Crystal; Symmetry; Functional; Result
Ga4PSb3; P-43m, no. 215; PBEsol; "calculated density 5.343 g/cm^3; average nearest-neighbor distance 2.502 Å; length of lattice vector a 5.942 Å; mean interatomic distance between antimony and its 4 nearest neighbouring atoms 2.625 Å; mean interatomic distance between phosphorus and its 4 nearest neighbouring atoms 2.427 Å"
Sc4As3P; Pm-3m; r2SCAN; "calculated density 4.483 g/cm^3; average nearest-neighbor distance 2.722 Å; length of lattice vector a 5.444 Å; mean interatomic distance between arsenic and its 6 nearest neighbouring atoms 2.722 Å; mean interatomic distance between phosphorus and its 6 nearest neighbouring atoms 2.722 Å"
BaSrTi2O6 (BST50); R3m, no. 160; PBEsol; "calculated density 5.640 g/cm^3; average nearest-neighbor distance 2.064 Å; length of lattice vector a 5.573 Å; unit-cell parameter c 13.68 Å; mean interatomic distance between barium and its 12 nearest neighbouring atoms 2.789 Å; mean interatomic distance between strontium and its 12 nearest neighbouring atoms 2.790 Å"
Br5Cl5Rb2Sn4; Cm, no. 8; PBE; "calculated density 3.786 g/cm^3; average nearest-neighbor distance 2.820 Å; length of lattice vector a 11.91 Å; cell parameter along the b axis 15.12 Å; unit-cell parameter c 8.419 Å; β (conventional cell) 135.0 °"
Co2NiPt2CuAl6; Pmm2; PBEsol; "calculated density 8.634 g/cm^3; average nearest-neighbor distance 2.496 Å; length of lattice vector a 2.985 Å; cell parameter along the b axis 4.129 Å; unit-cell parameter c 12.36 Å; mean interatomic distance between nickel and its 8 nearest neighbouring atoms 2.533 Å"
Ga2InN4Sc; P2/m, no. 10; PBEsol; "calculated density 6.922 g/cm^3; average nearest-neighbor distance 2.153 Å; length of lattice vector a 5.360 Å; cell parameter along the b axis 3.130 Å; unit-cell parameter c 5.382 Å; β (conventional cell) 109.3 °"
AlIn3N4; Pm, no. 6; PBE; "calculated density 6.081 g/cm^3; average nearest-neighbor distance 2.041 Å; length of lattice vector a 5.616 Å; cell parameter along the b axis 3.450 Å; unit-cell parameter c 6.025 Å; β (conventional cell) 90.23 °"
MoO8Si2W; Immm, no. 71; PBEsol; "calculated density 6.863 g/cm^3; average nearest-neighbor distance 1.814 Å; length of lattice vector a 5.376 Å; cell parameter along the b axis 6.357 Å; unit-cell parameter c 6.569 Å; mean interatomic distance between molybdenum and its 6 nearest neighbouring atoms 2.025 Å"
N4O3ScSi3Y; Cmm2, no. 35; PBEsol; "calculated density 3.956 g/cm^3; average nearest-neighbor distance 1.775 Å; length of lattice vector a 10.53 Å; cell parameter along the b axis 10.70 Å; unit-cell parameter c 4.801 Å; mean interatomic distance between yttrium and its 9 nearest neighbouring atoms 2.532 Å"
As3Ge2PZn2; C2, no. 5; r2SCAN; "calculated density 5.053 g/cm^3; average nearest-neighbor distance 2.386 Å; length of lattice vector a 12.40 Å; cell parameter along the b axis 5.626 Å; unit-cell parameter c 5.605 Å; β (conventional cell) 116.6 °"
Hg4S3Se; P-43m, no. 215; PBEsol; "calculated density 7.716 g/cm^3; average nearest-neighbor distance 2.565 Å; length of lattice vector a 5.947 Å; mean interatomic distance between sulfur and its 4 nearest neighbouring atoms 2.555 Å; mean interatomic distance between selenium and its 4 nearest neighbouring atoms 2.639 Å"
Al8Cu2IrPt; P422, no. 89; PBE; "calculated density 6.507 g/cm^3; average nearest-neighbor distance 2.562 Å; length of lattice vector a 6.104 Å; unit-cell parameter c 5.001 Å; mean interatomic distance between platinum and its 10 nearest neighbouring atoms 2.614 Å; mean interatomic distance between iridium and its 10 nearest neighbouring atoms 2.575 Å"